the gas-phase dissociative electron attachment e⁻ + InH3(py) → InH2(py)⁻ (as loosely held pieces) + H (py: pyridine) was studied in ωB97M-V//ωB97X-D3(BJ) (remark: not checked against measurements), where its thermochemical threshold energy at 0 K equals 2.13 eV.
Within r2SCAN-D4//ωB97X-D3(BJ), the gas-phase ion-pair formation e⁻ + SiMe2(NEtMe) → SiMe(NEtMe)⁺ + CH3⁻ + e⁻ (remark: not checked against measurements) is found to have a thermochemical threshold energy at 0 K of 9.41 eV.
Within r2SCAN-D4//ωB97X-D3(BJ), the gas-phase dissociative electron attachment e⁻ + i-C3F7I → i-C3F7 + I⁻ (parent molecule: heptafluoro-2-iodopropane) (remark: not checked against measurements) is found to have a thermochemical threshold energy at 0 K of -1.02 eV.
Within B2GP-PLYP-D3(BJ)//ωB97X-D3(BJ), the gas-phase dissociative electron attachment e⁻ + SnMe(NMe2) → SnMe⁻ + NMe2 (remark: not checked against measurements) is found to have a thermochemical threshold energy at 0 K of 1.95 eV.